DFT results

Calculations on vanadium (V, which isn't a vacancy) on W's site in WO3 (P21/c) with DD-RSH-CAM (remark: this charge state isn't settled) yield a distance from the V atom to its nearest neighbour, O (charge +3) of 1.61 Å, a displacement of the V atom from the lattice site (charge +3) of 0.74 Å, a distance from the V atom to its nearest neighbour, O (charge +2) of 1.61 Å, a displacement of the V atom from the lattice site (charge +2) of 0.57 Å, a distance from the V atom to its nearest neighbour, O (charge -1) of 1.60 Å and a displacement of the V atom from the lattice site (charge -1) of 0.25 Å.